Computed values

* InGaZnO4 quenched into the amorphous state at 270 K ps⁻¹, In atom (bonded to 6 O; 3.42 Å from the defect) at interstitial H (charge -1; as H on metal; nearest metals Zn at 1.7 Å, In at 1.8 Å, Zn at 2.9 Å, Ga at 3.2 Å and In at 3.4 Å): r2SCAN meta-GGA (remark: not checked against measurements; a learned potential made the glass; usually not the lowest form at this charge; includes a lasting rearrangement of the glass; without the cell's charged background, about 0.2 eV higher per unit of positive charge; with the core hole its sign may differ) initial-state contribution to the In 1s binding energy shift from the average over In atoms in the defect-free film 0.41 eV, initial-state In 1s core-level shift (CLS) from the same atom's binding energy in the pristine structure -0.08 eV